Calculated properties

TaNb2C3 (space group C2/m), C2/m-type ordering by PBE => density of states within about 0.4 eV of the Fermi energy 0.355 states/eV per atom, ΔE relative to the Immm configuration 0.488 meV atom⁻¹
Mg14SnSb (space group Amm2), -0.8% (001) biaxial strain by LDA => density of states within about 0.4 eV of the Fermi energy 0.412 states/eV per atom
ZnMnTe2 (space group Pmmm), +0.75% (010) biaxial strain by PBEsol => density of states within about 0.4 eV of the Fermi energy 0.305 states/eV per atom, maximum spin magnetic moment on a single atom 3.822 Bohr magnetons, elastic strain energy 0.741 meV atom⁻¹, half-trace of the in-plane stress tensor (compression negative) 0.803 GPa
ZrTiV2O8 (space group C222), -0.5% uniaxial strain along [100] by r2SCAN => density of states within about 0.4 eV of the Fermi energy 0.401 states/eV per atom, spin polarization around the Fermi energy 99.48 %, maximum spin magnetic moment on a single atom 1.045 Bohr magnetons
ScNi6AsP3 (space group P-6m2) by SCAN => density of states within about 0.4 eV of the Fermi energy 0.510 states/eV per atom
Pd5Hg (space group P3m1), under biaxial strain of +1% in the (11-20) plane, other dimensions fixed by PBE (remark: doubtful) => density of states within about 0.4 eV of the Fermi energy 1.261 states/eV per atom
Pb2CGe (space group P3m1) by r²SCAN+D3(BJ) => density of states within about 0.4 eV of the Fermi energy 0.270 states/eV per atom
Ta2V3Si (space group P63/mmc) by PBEsol => density of states within about 0.4 eV of the Fermi energy 1.016 states/eV per atom
NbW2MoSe8 (space group Pmm2), under biaxial strain of +1.5% in the (010) plane, other dimensions fixed by PBE+D3(BJ) (remark: doubtful: the average over energy may be far from the value at the Fermi level itself, and can even change the other way) => density of states within about 0.4 eV of the Fermi energy 0.259 states/eV per atom
Ca3Cu2O4Cl2 (space group I4/mmm) by r2SCAN => density of states within about 0.4 eV of the Fermi energy 0.137 states/eV per atom
Li8VO6 (space group R-3) by SCAN (remark: doubtful) => density of states within about 0.4 eV of the Fermi energy 0.189 states/eV per atom, spin polarization around the Fermi energy 100 %
Co2AuCu3Sn6 (space group P312), uniaxial strain ∥ [11-20]: +2.4% by PBE => density of states within about 0.4 eV of the Fermi energy 0.520 states/eV per atom
FeB-type TiSi (space group Pnma) by r2SCAN => density of states within about 0.4 eV of the Fermi energy 0.359 states/eV per atom
SnSi2 (space group C2/m), uniaxial strain ∥ [001]: -1% by PBEsol => density of states within about 0.4 eV of the Fermi energy 0.150 states/eV per atom, elastic strain energy 0.770 meV atom⁻¹, uniaxial stress (tension positive) -0.945 GPa
TaGeC2 (space group P3m1), P3m1-ordered, unlike-pair fraction 38% by r2SCAN => density of states within about 0.4 eV of the Fermi energy 0.271 states/eV per atom, ΔE relative to the P63mc configuration -47.14 meV atom⁻¹
NbMoTiVO8 (space group Cm) by LDA => density of states within about 0.4 eV of the Fermi energy 0.466 states/eV per atom, spin polarization around the Fermi energy 25.43 %